First-principles data

Formula  Symmetry  Method  Computed E_gap [eV]
Y3Pt4Ge6  P2_1/m, no. 11  r2SCAN  0.00